{"formula": "SrCa2Ga2", "sg": "P4/mbm", "case": "La substituting for Sr, 1 in 6", "xc": "WC", "remark": "doubtful: it includes the strain energy of another functional's geometry", "ΔE_sub [eV]": 0.19}
{"formula": "O8SiTiZr2", "sg": "Cmm2, orthorhombic", "case": "neutral vacant titanium site, 48-atom cell, from the pure elements", "xc": "r2SCAN meta-GGA", "ΔEf [eV]": 15.07}
{"formula": "S5TaTe3W3", "sg": "Pm, monoclinic", "xc": "rVV10", "average DOS within approximately ±0.4 eV of the Fermi level [states/eV per atom]": 0.405}
{"formula": "CSScY", "sg": "P63mc, hexagonal", "case": "(11-20) face, 5.3 Å film", "xc": "DFT (PBEsol)", "ionisation energy [eV]": 3.50}
{"formula": "MnCo3Se4", "sg": "P-43m", "case": "neutral Mn-on-Co antisite, 32-atom cell", "xc": "r2SCAN meta-GGA", "average DOS within approximately ±0.4 eV of the Fermi level [states/eV per atom]": 0.628, "spin polarization around the Fermi energy [%]": -4.02, "net μ_spin per cell [μ_B]": 53.4, "maximum atom-resolved spin moment [μ_B]": 4.458}
{"formula": "Ca2NiSn2", "sg": "C2/m, monoclinic", "case": "neutral vacant nickel site, 30-atom cell", "xc": "BLYP", "average DOS within approximately ±0.4 eV of the Fermi level [states/eV per atom]": 0.564}
{"formula": "Cr2MnV", "sg": "I4/mmm, tetragonal", "case": "cobalt substitutional on manganese, 1 in 8", "xc": "r2SCAN+rVV10", "remark": "doubtful: the cells may be in different spin or electronic states, so their differences needn't come from the stated change", "average DOS within approximately ±0.4 eV of the Fermi level [states/eV per atom]": 0.345, "spin polarization around the Fermi energy [%]": 18.46, "net μ_spin per cell [μ_B]": 1.212, "maximum atom-resolved spin moment [μ_B]": 2.945}
{"formula": "AgAsCuO4", "sg": "I-4, tetragonal", "xc": "r2SCAN meta-GGA", "net magnetic moment μ [μ_B/atom]": 0.14}
{"formula": "CuIr8", "sg": "I4/mmm, tetragonal", "xc": "PET-OMAD-S (machine-learned potential)", "remark": "without LO-TO splitting", "highest phonon wavenumber at q = 0 (without LO–TO splitting) [cm^-1]": 200}
{"formula": "Al3Si2Y2", "sg": "C2/m, monoclinic", "case": "(001) face, 19.3 Å film", "xc": "HSE06 hybrid DFT", "average DOS within approximately ±0.2 eV of the Fermi level [states/eV per atom]": 0.336}
{"formula": "Ga3PdSr2", "sg": "P-6m2, hexagonal", "case": "neutral hydrogen in an interstitial position, 24-atom cell", "xc": "DFT-LDA", "average DOS within approximately ±0.4 eV of the Fermi level [states/eV per atom]": 0.515}
{"formula": "Ga2Mg3N8Si3", "sg": "P-4, tetragonal", "xc": "HSE06 hybrid DFT", "calculated widest DOS gap near the Fermi level EF [eV]": 4.198, "calculated electronic gap between occupied and empty levels [eV]": 4.198}
{"formula": "Ba4O10Sn3", "sg": "I4/mmm, tetragonal", "case": "gallium substitutional on tin (site 1 of 2), 1 in 6", "xc": "optPBE-vdW", "net μ_spin per cell [μ_B]": 0.999, "maximum atom-resolved spin moment [μ_B]": 0.099}
{"formula": "PtS", "sg": "P42/m", "case": "Na substituting for Pt (site 1 of 3), 1 in 16", "xc": "DFT (PBEsol)", "ΔE_sub [eV]": 0.52}
{"formula": "S2Sn", "sg": "I41/amd, tetragonal", "case": "selenium substitutional on tin, 1 in 8", "observed": "undoped S2Sn (2H, P-3m1): band gap 2.2 eV (indirect)", "xc": "r2SCAN+rVV10", "calculated widest DOS gap near the Fermi level EF [eV]": 1.113, "calculated electronic gap between occupied and empty levels [eV]": 1.113}
{"formula": "V2Pd9Bi", "sg": "P4/mmm", "case": "neutral Bi-on-Pd antisite (site 4 of 4), 24-atom cell", "xc": "DFT (PBEsol)", "average DOS within approximately ±0.4 eV of the Fermi level [states/eV per atom]": 0.889, "spin polarization around the Fermi energy [%]": 48.57, "net μ_spin per cell [μ_B]": 5.698, "maximum atom-resolved spin moment [μ_B]": 1.438}